Calculated properties

HSE06 ΔSCF on r²SCAN+rVV10 geometries predicts that a surface Zn atom (bonded to 4 O; 1.2 Å below the adsorbate-free surface's top heavy atom) beside intact adsorbed pyridine on hydroxylated w-ZnO(0001) with a bridging OH coverage of 5.6 nm⁻² (adsorbed at an areal density of 0.92/nm²) (remark: the slab has an unscreened polarization field; the slab's own field lowers the top's lines by roughly 0.2 eV against the substrate's; its calibration, in a metal, may not carry over; a bond of the surface opens) has a Zn 2p3/2 core ionization energy (relative to the vacuum level of the surface with no adsorbate, calibrated using one experimental peak) of 1024.53 eV.